Calculated properties

At the r2SCAN+rVV10 level, Bi$_2$ZnFe$_2$O$_7$ in #4 shows a net magnetic moment of 0.00 μB per atom. According to r2SCAN+rVV10, Y$_3$RuSb$_6$ in #57 has a net magnetic moment of 0.00 μB per atom. At the r2SCAN+rVV10 level, NbO(SeO$_3$)F in #14 shows a net magnetic moment of 0.00 μB per atom. According to r2SCAN+U+rVV10, LiV$_2$OF$_7$ in #12 has a net magnetic moment of 0.00 μB per atom.